Simulation summary

* ordered Hf<sub>0.5</sub>Zr<sub>0.5</sub>O<sub>2</sub> [No. 7], Rh atom occupying a Hf lattice site (Rh<sub>Hf</sub>), polar orthorhombic phase, Hf and Zr in alternate (001) planes, charge +1, spin 1, about C1 symmetry, nucleus: O with 1 Rh at 1.95 Å, 1 Hf at 2.07 Å and 1 Zr at 2.22 Å, 1.95 Å from the atom with the most spin: PBEsol on HSE06 geometries isotropic ¹⁷O hyperfine coupling a -4.00 MHz, axial ¹⁷O hyperfine coupling b (A∥ = a + 2b) -6.71 MHz, quadrupole coupling eQVzz/h of ¹⁷O -5.72 MHz, net spin on the atom (in its Voronoi cell) 0.079 electrons
* monoclinic HfO2 [P21/c], Y on Hf's site next to interstitial Li, charge -1, spin 1/2, about C1 symmetry, nucleus: O with 4 Hf at 2.11 to 2.25 Å, 2.14 Å from the atom with the most spin: DD-PBE0 on HSE06 geometries (remark: this charge is never the stable one) isotropic ¹⁷O hyperfine coupling a -3.61 MHz, axial ¹⁷O hyperfine coupling b (A∥ = a + 2b) -6.98 MHz, quadrupole coupling eQVzz/h of ¹⁷O -0.67 MHz, net spin on the atom (in its Voronoi cell) 0.088 electrons
* MgO [Fm-3m], N on O's site next to a vacancy of Mg, charge 0, spin 1/2, about Cs symmetry, nucleus: O with 5 Mg at 1.99 to 2.06 Å, 2.99 Å from the atom with the most spin: DD-PBE0 on HSE06 geometries (remark: this charge is never the stable one) isotropic ¹⁷O hyperfine coupling a -8.52 MHz, axial ¹⁷O hyperfine coupling b (A∥ = a + 2b) -3.58 MHz, quadrupole coupling eQVzz/h of ¹⁷O 1.24 MHz, net spin on the atom (in its Voronoi cell) 0.020 electrons
* bixbyite In<sub>2</sub>O<sub>3</sub>, Al–Mg defect pair (Al<sub>In</sub>–Mg<sub>In</sub>), charge 0, spin 1/2, on the In site with 6 O at a mean 2.18 Å and the In site with 6 O at a mean 2.19 Å, about C1 symmetry, nucleus: O with 1 Al at 1.97 Å and 2 In at 2.26 to 2.35 Å, with the most spin: HSE06 (remark: a lower, rearranged state exists) isotropic ¹⁷O hyperfine coupling a -46.2 MHz, axial ¹⁷O hyperfine coupling b (A∥ = a + 2b) -117 MHz, quadrupole coupling eQVzz/h of ¹⁷O -12.6 MHz, field-gradient asymmetry η 0.13, net spin on the atom (in its Voronoi cell) 0.778 electrons, net s spin on the atom (in its PAW sphere) 0.011 electrons
* monoclinic ZrO2 [P21/c], Hf on Zr's site next to N on O's site, charge +2, spin 1/2, on the O site with 3 Zr at a mean 2.09 Å, about C1 symmetry, nucleus: O with 1 Hf at 2.06 Å and 2 Zr at 2.08 to 2.13 Å, 2.71 Å from the atom with the most spin: DD-PBE0 on HSE06 geometries isotropic ¹⁷O hyperfine coupling a -8.30 MHz, axial ¹⁷O hyperfine coupling b (A∥ = a + 2b) -4.57 MHz, quadrupole coupling eQVzz/h of ¹⁷O -0.94 MHz, net spin on the atom (in its Voronoi cell) 0.026 electrons
* beta-Ga<sub>2</sub>O<sub>3</sub>, Ca–Ti defect pair (Ca<sub>Ga</sub>–Ti<sub>Ga</sub>), charge +1, spin 1/2, on the Ga site with 6 O at a mean 2.00 Å and the Ga site with 6 O at a mean 2.00 Å, about C1 symmetry, nucleus: O with 2 Ga at 1.91 to 2.07 Å and 1 Ca at 2.30 Å, with the most spin: r²SCAN on HSE06 geometries (remark: in a test radical the isotropic part was over 25% off the all-electron value) isotropic ¹⁷O hyperfine coupling a -90.9 MHz, axial ¹⁷O hyperfine coupling b (A∥ = a + 2b) -107 MHz
* zinc oxide (ZnO), Ag–N defect pair (Ag<sub>Zn</sub>–N<sub>O</sub>), charge +1, spin 1/2, about Cs symmetry, nucleus: O with 4 Zn at 1.95 to 1.99 Å, 4.78 Å from the atom with the most spin, mean of 2 alike: HSE06 (remark: this charge is never the stable one; the ground state is unsure) isotropic ¹⁷O hyperfine coupling a 7.51 MHz, axial ¹⁷O hyperfine coupling b (A∥ = a + 2b) 2.45 MHz, quadrupole coupling eQVzz/h of ¹⁷O -0.90 MHz, field-gradient asymmetry η 0.26, net spin on the atom (in its Voronoi cell) -0.016 electrons, net s spin on the atom (in its PAW sphere) -0.001 electrons
* tetragonal rutile SnO<sub>2</sub>, Pd atom occupying a Sn lattice site (Pd<sub>Sn</sub>), charge -1, spin 1/2, about C2h symmetry, nucleus: O with 1 Pd at 2.03 Å and 2 Sn at 2.05 Å, 2.03 Å from the atom with the most spin, mean of 2 alike: HSE06 isotropic ¹⁷O hyperfine coupling a -22.0 MHz, axial ¹⁷O hyperfine coupling b (A∥ = a + 2b) -2.37 MHz, quadrupole coupling eQVzz/h of ¹⁷O 8.15 MHz, field-gradient asymmetry η 0.32, net spin on the atom (in its Voronoi cell) 0.011 electrons, net s spin on the atom (in its PAW sphere) 0.002 electrons
* rutile TiO<sub>2</sub> [No. 136], Mg–vacancy defect pair (Mg<sub>Ti</sub>–V<sub>O</sub>), charge +1, spin 1/2, about C1 symmetry, nucleus: O with 3 Ti at 1.93 to 2.14 Å, 2.58 Å from the atom with the most spin: r²SCAN on HSE06 geometries (remark: this charge is never the stable one; in a test radical the isotropic part was over 25% off the all-electron value) isotropic ¹⁷O hyperfine coupling a -14.3 MHz, axial ¹⁷O hyperfine coupling b (A∥ = a + 2b) -12.1 MHz
* α-Al<sub>2</sub>O<sub>3</sub> [No. 167], C–Mg defect pair (C<sub>Al</sub>–Mg<sub>Al</sub>), charge +1, spin 1/2, about C1 symmetry, nucleus: O with 3 Al at 1.77 to 1.87 Å, 2.61 Å from the atom with the most spin: PBEsol on HSE06 geometries isotropic ¹⁷O hyperfine coupling a -6.64 MHz, axial ¹⁷O hyperfine coupling b (A∥ = a + 2b) -9.95 MHz, quadrupole coupling eQVzz/h of ¹⁷O 3.68 MHz, net spin on the atom (in its Voronoi cell) 0.061 electrons
* alpha-quartz GeO2 [P3121], Y on Ge's site next to Y on Ge's site, charge -1, spin 1/2, about C1 symmetry, nucleus: O with 1 Ge at 1.81 Å, with the most spin: HSE06 (remark: this charge is never the stable one) isotropic ¹⁷O hyperfine coupling a -38.7 MHz, axial ¹⁷O hyperfine coupling b (A∥ = a + 2b) -133 MHz, quadrupole coupling eQVzz/h of ¹⁷O -14.2 MHz, field-gradient asymmetry η 0.67, net spin on the atom (in its Voronoi cell) 0.895 electrons, net s spin on the atom (in its PAW sphere) 0.011 electrons
* zircon (ZrSiO<sub>4</sub>), F–F defect pair (F<sub>O</sub>–F<sub>O</sub>), charge +1, spin 1/2, about C2 symmetry, nucleus: O with 1 Si at 1.63 Å and 2 Zr at 2.16 to 2.24 Å, 2.24 Å from the atom with the most spin, mean of 2 alike: PBEsol on HSE06 geometries (remark: this charge is never the stable one) isotropic ¹⁷O hyperfine coupling a 1.58 MHz, axial ¹⁷O hyperfine coupling b (A∥ = a + 2b) -0.33 MHz, quadrupole coupling eQVzz/h of ¹⁷O -2.65 MHz, net spin on the atom (in its Voronoi cell) 0.005 electrons
* low quartz (SiO<sub>2</sub>), Ge–Zr defect pair (Ge<sub>Si</sub>–Zr<sub>Si</sub>), charge -1, spin 1/2, about C1 symmetry, nucleus: O with 1 Si at 1.61 Å, 1 Ge at 1.95 Å and 1 Zr at 2.57 Å, 1.95 Å from the atom with the most spin: r²SCAN on HSE06 geometries (remark: a lower, rearranged state exists; in a test radical the isotropic part was over 25% off the all-electron value) isotropic ¹⁷O hyperfine coupling a -138 MHz, axial ¹⁷O hyperfine coupling b (A∥ = a + 2b) -25.2 MHz
* Hf1 O4 Si1 [No. 141], Sn atom occupying a Hf lattice site (Sn<sub>Hf</sub>), charge +1, spin 1/2, about C1 symmetry, nucleus: O with 1 Si at 1.61 Å, 1 Sn at 2.22 Å and 1 Hf at 2.26 Å, 2.52 Å from the atom with the most spin: DD-PBE0 on HSE06 geometries isotropic ¹⁷O hyperfine coupling a -3.36 MHz, axial ¹⁷O hyperfine coupling b (A∥ = a + 2b) -8.25 MHz, quadrupole coupling eQVzz/h of ¹⁷O 4.70 MHz, net spin on the atom (in its Voronoi cell) 0.046 electrons
* A-La<sub>2</sub>O<sub>3</sub>, Co atom occupying a La lattice site (Co<sub>La</sub>), charge -1, spin 3/2, about C3v symmetry, nucleus: O with 5 La at 2.41 to 2.82 Å, 3.55 Å from the atom with the most spin, mean of 3 alike: DD-PBE0 on HSE06 geometries isotropic ¹⁷O hyperfine coupling a -0.25 MHz, axial ¹⁷O hyperfine coupling b (A∥ = a + 2b) -0.34 MHz, quadrupole coupling eQVzz/h of ¹⁷O 1.43 MHz, net spin on the atom (in its Voronoi cell) 0.002 electrons